Simulation summary

rev-vdW-DF2 gives bond scission in CH3N* yielding CH2N* + H* on Si-terminated TiSi(210) (axes chosen so that b < c < a) a length of the breaking C-H bond in the transition state of 1.82 Å, a modulus of the imaginary harmonic frequency of the transition structure on a rigid slab of 824 cm-1, a Bader charge on the adsorbate in the transition state (net) of -1.53 e and a zero-point energy correction to the forward activation energy of -0.15 eV. rev-vdW-DF2 gives CH2CHC(ads) → CHCHC(ads) + H(ads) on Si-terminated IrSi(011) (axes b < a < c) a length of the breaking C-H bond in the transition state of 1.38 Å, a modulus of the imaginary harmonic frequency of the transition structure on a rigid slab of 808 cm-1, a Bader charge on the adsorbate in the transition state (net) of -0.85 e and a zero-point energy correction to the forward activation energy of -0.16 eV. rev-vdW-DF2 gives Cp(ads) → cyclo[CCHCHCHCH](ads) + H(ads) on the Al-terminated (100) surface of RuAl a length of the breaking C-H bond in the transition state of 1.29 Å, a modulus of the imaginary harmonic frequency of the transition structure on a rigid slab of 401 cm-1, a Bader charge on the adsorbate in the transition state (net) of -1.20 e and a zero-point energy correction to the forward activation energy of -0.16 eV. rev-vdW-DF2 gives the reaction CH3CH* → CH3C* + H* on Co(0001) a length of the breaking C-H bond in the transition state of 1.49 Å, a modulus of the imaginary harmonic frequency of the transition structure on a rigid slab of 611 cm-1, a Bader charge on the adsorbate in the transition state (net) of -0.42 e and a zero-point energy correction to the forward activation energy of -0.08 eV. rev-vdW-DF2 predicts that the elementary step CH3C(CH)O* + * → CH3C(C)O* + H* on Rh(111) has a length of the breaking C-H bond in the transition state of 1.59 Å, a modulus of the imaginary harmonic frequency of the transition structure on a rigid slab of 807 cm-1, a Bader charge on the adsorbate in the transition state (net) of -0.51 e and a zero-point energy correction to the forward activation energy of -0.16 eV. rev-vdW-DF2 predicts that CHCHCO* + O* → CCHCO* + OH* on Ru(0001) has a length of the breaking C-H bond in the transition state of 1.51 Å, a transition-state H–O distance for the bond being formed of 1.27 Å, a modulus of the imaginary harmonic frequency of the transition structure on a rigid slab of 1633 cm-1, a Bader charge on the adsorbate in the transition state (net) of -1.65 e and a zero-point energy correction to the forward activation energy of -0.15 eV. rev-vdW-DF2 predicts that CH3CH(C)CH3* → CH3C(C)CH3* + H* on Al/Co-terminated CoAl(110) has a length of the breaking C-H bond in the transition state of 1.53 Å, a modulus of the imaginary harmonic frequency of the transition structure on a rigid slab of 777 cm-1, a Bader charge on the adsorbate in the transition state (net) of -0.87 e and a zero-point energy correction to the forward activation energy of -0.16 eV. rev-vdW-DF2 predicts that the reaction cyclo[CH2CH2CH2CHCH2CH2CHCH]* → cod* + H* on Cu(111) (cod: 1,5-cyclooctadiene) has a length of the breaking C-H bond in the transition state of 1.58 Å, a modulus of the imaginary harmonic frequency of the transition structure on a rigid slab of 887 cm-1, a Bader charge on the adsorbate in the transition state (net) of -0.21 e and a zero-point energy correction to the forward activation energy of -0.12 eV. rev-vdW-DF2 predicts that loss of one H atom from adsorbed Ta(C2H5)F4 to the surface, forming Ta(C2H4)F4* and H*, on Al-terminated Al3Ta(110) (remark: the barrier may be too low, as DFT didn't follow the whole path) has a length of the breaking C-H bond in the transition state of 1.76 Å, a modulus of the imaginary harmonic frequency of the transition structure on a rigid slab of 366 cm-1, a Bader charge on the adsorbate in the transition state (net) of -2.14 e and a zero-point energy correction to the forward activation energy of -0.10 eV. rev-vdW-DF2 predicts that the elementary step CHC* + * → C2* + H* on Pt(111) has a length of the breaking C-H bond in the transition state of 1.57 Å, a modulus of the imaginary harmonic frequency of the transition structure on a rigid slab of 992 cm-1, a Bader charge on the adsorbate in the transition state (net) of -0.39 e and a zero-point energy correction to the forward activation energy of -0.16 eV. rev-vdW-DF2 predicts that the surface reaction cyclo[CH2CH2CH2CH2CH2CH2]* → cyclo[CH2CH2CH2CH2CH2CH]* + H* on a CsCl-type RuSi(110) surface terminated by both Ru and Si has a length of the breaking C-H bond in the transition state of 1.88 Å, a modulus of the imaginary harmonic frequency of the transition structure on a rigid slab of 256 cm-1, a Bader charge on the adsorbate in the transition state (net) of -0.19 e and a zero-point energy correction to the forward activation energy of -0.12 eV. rev-vdW-DF2 gives the reaction Co(Me-amd)* → Co(CH3NC(CH2)NCH3)* + H* on Si-terminated CoSi2(111) (Me-amd: N,N'-dimethylacetamidinate) a length of the breaking C-H bond in the transition state of 1.48 Å, a modulus of the imaginary harmonic frequency of the transition structure on a rigid slab of 1138 cm-1, a Bader charge on the adsorbate in the transition state (net) of -1.32 e and a zero-point energy correction to the forward activation energy of -0.20 eV. rev-vdW-DF2 predicts that the elementary step CH3C(C)CH* + * → CH3C(C)C* + H* on Ir(111) has a length of the breaking C-H bond in the transition state of 1.54 Å, a modulus of the imaginary harmonic frequency of the transition structure on a rigid slab of 917 cm-1, a Bader charge on the adsorbate in the transition state (net) of -0.56 e and a zero-point energy correction to the forward activation energy of -0.16 eV. rev-vdW-DF2 gives C2H5* + O* → CH3CH* + OH* on W(110) a length of the breaking C-H bond in the transition state of 1.58 Å, a transition-state H–O distance for the bond being formed of 1.22 Å, a modulus of the imaginary harmonic frequency of the transition structure on a rigid slab of 1384 cm-1, a Bader charge on the adsorbate in the transition state (net) of -1.51 e and a zero-point energy correction to the forward activation energy of -0.13 eV. rev-vdW-DF2 gives loss of one H atom from adsorbed CH3NCH2 to the surface, forming CH2NCH2* and H*, on Si-terminated NiSi2(111) a length of the breaking C-H bond in the transition state of 1.77 Å, a modulus of the imaginary harmonic frequency of the transition structure on a rigid slab of 460 cm-1, a Bader charge on the adsorbate in the transition state (net) of -1.36 e and a zero-point energy correction to the forward activation energy of -0.14 eV. rev-vdW-DF2 gives the reaction C2H2* → CHC* + H* on Si-terminated Mo3Si(110) a length of the breaking C-H bond in the transition state of 1.64 Å, a modulus of the imaginary harmonic frequency of the transition structure on a rigid slab of 887 cm-1, a Bader charge on the adsorbate in the transition state (net) of -2.02 e and a zero-point energy correction to the forward activation energy of -0.15 eV. rev-vdW-DF2 predicts that the elementary step CH3C(CH2)(CH3)NH2* + * → CH3C(CH)(CH3)NH2* + H* on Mo(110) has a length of the breaking C-H bond in the transition state of 1.52 Å, a modulus of the imaginary harmonic frequency of the transition structure on a rigid slab of 1042 cm-1, a Bader charge on the adsorbate in the transition state (net) of -0.69 e and a zero-point energy correction to the forward activation energy of -0.16 eV. rev-vdW-DF2 predicts that CHCHCHC(a) → CCHCHC(a) + H(a) on the Si-terminated (111) face of TiSi2, Strukturbericht C54 has a length of the breaking C-H bond in the transition state of 1.68 Å, a modulus of the imaginary harmonic frequency of the transition structure on a rigid slab of 984 cm-1, a Bader charge on the adsorbate in the transition state (net) of -3.17 e and a zero-point energy correction to the forward activation energy of -0.21 eV. rev-vdW-DF2 gives loss of one H atom from adsorbed Ti(CH3) to the surface, forming Ti(CH2)* and H*, on Al-terminated Al3Ti(110) (remark: the barrier may be too low, as DFT didn't follow the whole path) a length of the breaking C-H bond in the transition state of 1.67 Å, a modulus of the imaginary harmonic frequency of the transition structure on a rigid slab of 967 cm-1, a Bader charge on the adsorbate in the transition state (net) of -0.38 e and a zero-point energy correction to the forward activation energy of -0.14 eV. rev-vdW-DF2 predicts that CH2CHCH2* → CH2CHCH* + H* on Al/Ni-terminated NiAl(110) has a length of the breaking C-H bond in the transition state of 1.79 Å, a modulus of the imaginary harmonic frequency of the transition structure on a rigid slab of 688 cm-1, a Bader charge on the adsorbate in the transition state (net) of -1.25 e and a zero-point energy correction to the forward activation energy of -0.17 eV. rev-vdW-DF2 gives the reaction tmm* → CH2C(CH)CH2* + H* on Al-terminated θ-CuAl2(001) (tmm: trimethylenemethane) (remark: the surface itself rearranges) a length of the breaking C-H bond in the transition state of 1.82 Å, a modulus of the imaginary harmonic frequency of the transition structure on a rigid slab of 802 cm-1, a Bader charge on the adsorbate in the transition state (net) of -2.29 e and a zero-point energy correction to the forward activation energy of -0.21 eV. rev-vdW-DF2 predicts that the reaction Co(Cp)* → Co(cyclo[CCHCHCHCH])* + H* on Co/Si-terminated CoSi(100) has a length of the breaking C-H bond in the transition state of 1.75 Å, a modulus of the imaginary harmonic frequency of the transition structure on a rigid slab of 651 cm-1, a Bader charge on the adsorbate in the transition state (net) of -0.48 e and a zero-point energy correction to the forward activation energy of -0.15 eV. rev-vdW-DF2 gives the reaction CpH* → (Cp)* + H* on N-terminated ε-TaN(10-11) a length of the breaking C-H bond in the transition state of 1.52 Å, a modulus of the imaginary harmonic frequency of the transition structure on a rigid slab of 826 cm-1, a Bader charge on the adsorbate in the transition state (net) of -0.81 e and a zero-point energy correction to the forward activation energy of -0.11 eV. rev-vdW-DF2 predicts that HCHO(ads) → HCO(ads) + H(ads) on tetragonal MoSi2(110) (Mo/Si termination) has a length of the breaking C-H bond in the transition state of 1.76 Å, a modulus of the imaginary harmonic frequency of the transition structure on a rigid slab of 779 cm-1, a Bader charge on the adsorbate in the transition state (net) of -1.79 e and a zero-point energy correction to the forward activation energy of -0.14 eV. rev-vdW-DF2 gives the surface reaction CH3CH(O)CH2NCH2* → CH3CH(O)CH2NCH* + H* on the Ni-terminated δ-Ni2Si(100) surface (axes b < a < c) a length of the breaking C-H bond in the transition state of 1.70 Å, a modulus of the imaginary harmonic frequency of the transition structure on a rigid slab of 812 cm-1, a Bader charge on the adsorbate in the transition state (net) of -1.08 e and a zero-point energy correction to the forward activation energy of -0.16 eV.